At the DFT (r2SCAN) level, PdCu5Au2 in I4/mmm shows a CIELAB lightness L* of 85, an a* coordinate in CIELAB color space of 0.00, a b* (CIELAB color) of 8 and a CIELAB chroma C* of 8.

At the DFT (r2SCAN) level, La2IrIn in P4/mmm shows a CIELAB lightness L* of 78, an a* coordinate in CIELAB color space of 2, a b* (CIELAB color) of 1 and a CIELAB chroma C* of 2.